Simulation summary

Task: estimate the r²SCAN+rVV10 result for the reaction O-H* + InCl3 → O-InCl2* + HCl (first ligand exchange) on α-cristobalite SiO2(101) with 4.9 single silanols per nm² (1.63 nm² cell) (remark: so low a frequency is only rough).
Answer: lower bound for the imaginary frequency ν‡ at the saddle point 58 cm-1